DFT results

We ran transition-state theory on rev-vdW-DF2//r2SCAN+rVV10 on pinacolborane adsorbed on Cu (111), bare (0.88 nm² cell) (remark: this method missed its lab check on desorption) and found that its Arrhenius activation energy of molecular desorption (250 °C) is 0.39 eV, its log10 of the rate constant of molecular desorption in s⁻¹ (150 °C) is 11.9 and its log10 of the rate constant of molecular desorption in s⁻¹ (250 °C) is 12.8.
When (cyclopentadienyl)trimethoxohafnium adsorbed on a full inhibitor layer of aniline (bound by aniline → C6H6N* + ½ H2; 1.9 per nm²) on Ru (0001), bare (1.57 nm² cell) is calculated with transition-state theory on optB88-vdW//r2SCAN+rVV10 (remark: not checked against measurements; with estimated vibrations), the Arrhenius activation energy of molecular desorption (250 °C) is 1.14 eV, the log10 of the rate constant of molecular desorption in s⁻¹ (150 °C) is 9.4 and the log10 of the rate constant of molecular desorption in s⁻¹ (250 °C) is 12.1.
We ran transition-state theory on optB88-vdW//r2SCAN+rVV10 on (ethylcyclopentadienyl)(pyrrolyl)ruthenium adsorbed on amorphous SiO2 with 4.1 OH per nm² (1.45 nm² cell) (remark: not checked against measurements; one patch of a glass that a learned potential made; the slab has a lower form) and found that its Arrhenius activation energy of molecular desorption (250 °C) is 1.67 eV, its log10 of the rate constant of molecular desorption in s⁻¹ (150 °C) is -1.1, its log10 of the rate constant of molecular desorption in s⁻¹ (250 °C) is 2.7, its log10 of the rate constant of molecular desorption in s⁻¹ (350 °C) is 5.3 and its log10 of the rate constant of molecular desorption in s⁻¹ (450 °C) is 7.1.
We ran transition-state theory on r2SCAN+rVV10 on triethylaluminium adsorbed on a full inhibitor layer of aniline (bound by aniline → C6H6N* + ½ H2; 2.6 per nm²), less one molecule per cell, on Mo (110), bare (1.54 nm² cell) (remark: not checked against measurements; with estimated vibrations) and found that its Arrhenius activation energy of molecular desorption (250 °C) is 2.29 eV, its log10 of the prefactor of molecular desorption in s⁻¹ (250 °C) is 19.9, its log10 of the rate constant of molecular desorption in s⁻¹ (150 °C) is -7.4, its log10 of the rate constant of molecular desorption in s⁻¹ (250 °C) is -2.2 and its log10 of the rate constant of molecular desorption in s⁻¹ (350 °C) is 1.3.
We ran transition-state theory on r2SCAN+rVV10 on HfCl4 adsorbed on silicon (100)-(2×1) surface in which every dimer carries one OH group and one hydrogen atom (OH always on the same side of the row) (1.18 nm² cell) (remark: not checked against measurements) and found that its Arrhenius activation energy of molecular desorption (250 °C) is 1.14 eV, its log10 of the prefactor of molecular desorption in s⁻¹ (250 °C) is 17.6, its log10 of the rate constant of molecular desorption in s⁻¹ (150 °C) is 4.0, its log10 of the rate constant of molecular desorption in s⁻¹ (250 °C) is 6.6, its log10 of the rate constant of molecular desorption in s⁻¹ (350 °C) is 8.3 and its log10 of the rate constant of molecular desorption in s⁻¹ (450 °C) is 9.6.
When bis(cyclopentadienyl)dihydridomolybdenum adsorbed on a full inhibitor layer of acetic acid (bound by AcOH + OH* → C2H3O2* + H2O; 5.4 per nm²), less one molecule per cell, on amorphous Al2O3 surface with an OH density of 7.2 nm⁻² (1.11 nm² cell) is calculated with transition-state theory on r2SCAN+rVV10 (remark: not checked against measurements; one patch of a glass that a learned potential made; the reference layer relaxed to a lower form; the slab has a lower form; with estimated vibrations), the Arrhenius activation energy of molecular desorption (250 °C) is 0.68 eV, the log10 of the prefactor of molecular desorption in s⁻¹ (250 °C) is 17.0, the log10 of the rate constant of molecular desorption in s⁻¹ (150 °C) is 8.9, the log10 of the rate constant of molecular desorption in s⁻¹ (250 °C) is 10.5 and the log10 of the rate constant of molecular desorption in s⁻¹ (350 °C) is 11.5.
When methoxo(methyl)bis(methylcyclopentadienyl)hafnium adsorbed on a full inhibitor layer of bis(dimethylamino)dimethylsilane (bound by SiMe2(NMe2)2 → SiC4H12N* + C2H6N*; 1.3 per nm²), less one molecule per cell, on W (110), bare (1.48 nm² cell) is calculated with transition-state theory on optB88-vdW//r2SCAN+rVV10 (remark: not checked against measurements; with estimated vibrations), the Arrhenius activation energy of molecular desorption (250 °C) is 1.60 eV, the log10 of the rate constant of molecular desorption in s⁻¹ (150 °C) is 3.0, the log10 of the rate constant of molecular desorption in s⁻¹ (250 °C) is 6.7 and the log10 of the rate constant of molecular desorption in s⁻¹ (350 °C) is 9.1.
When (cyclopentadienyl)tris(dimethylamido)hafnium adsorbed on a full inhibitor layer of HCOOH (bound by HCOOH + OH* → CHO2* + H2O; 6.7 per nm²), less one molecule per cell, on amorphous HfO2 with 6.7 OH per nm² (1.19 nm² cell) is calculated with transition-state theory on ωB97M-V//r2SCAN+rVV10 (remark: not checked against measurements; one patch of a glass that a learned potential made; with estimated vibrations), the Arrhenius activation energy of molecular desorption (250 °C) is 1.07 eV, the log10 of the rate constant of molecular desorption in s⁻¹ (150 °C) is 6.3, the log10 of the rate constant of molecular desorption in s⁻¹ (250 °C) is 8.8 and the log10 of the rate constant of molecular desorption in s⁻¹ (350 °C) is 10.4.
When bis(cyclopentadienyl)dimethylhafnium adsorbed on a full inhibitor layer of acetylacetone (enol) (bound by Hacac + NH2* → C5H7O2* + NH3; 3.4 per nm²), less one molecule per cell, on a-Si3N4 slab terminated by NH2 (4.3 nm⁻²) and NH (4.3 nm⁻²) (1.16 nm² cell) is calculated with transition-state theory on ωB97M-V//r2SCAN+rVV10 (remark: not checked against measurements; one patch of a glass that a learned potential made; the slab has a lower form; with estimated vibrations), the Arrhenius activation energy of molecular desorption (250 °C) is 0.83 eV, the log10 of the rate constant of molecular desorption in s⁻¹ (150 °C) is 7.9, the log10 of the rate constant of molecular desorption in s⁻¹ (250 °C) is 9.8 and the log10 of the rate constant of molecular desorption in s⁻¹ (350 °C) is 11.1.
We ran transition-state theory on optB88-vdW//r2SCAN+rVV10 on pyridine adsorbed on TiN(111) with θ(O) = 1 at the next N sites and θ(H) = 1/3 on top of the O (0.93 nm² cell) (remark: not checked against measurements) and found that its Arrhenius activation energy of molecular desorption (250 °C) is 0.82 eV, its log10 of the rate constant of molecular desorption in s⁻¹ (150 °C) is 6.6, its log10 of the rate constant of molecular desorption in s⁻¹ (250 °C) is 8.5, its log10 of the rate constant of molecular desorption in s⁻¹ (350 °C) is 9.8 and its log10 of the rate constant of molecular desorption in s⁻¹ (450 °C) is 10.7.
When bis(acetylacetonato)dicarbonylruthenium adsorbed on amorphous Ta2O5 surface with an OH density of 4.7 nm⁻² (1.27 nm² cell) is calculated with transition-state theory on HSE06-D3(BJ)//r2SCAN+rVV10 (remark: not checked against measurements; crowded by its periodic images; one patch of a glass that a learned potential made; the slab has a lower form), the Arrhenius activation energy of molecular desorption (250 °C) is 1.82 eV, the log10 of the rate constant of molecular desorption in s⁻¹ (150 °C) is -0.3, the log10 of the rate constant of molecular desorption in s⁻¹ (250 °C) is 3.8, the log10 of the rate constant of molecular desorption in s⁻¹ (350 °C) is 6.6 and the log10 of the rate constant of molecular desorption in s⁻¹ (450 °C) is 8.6.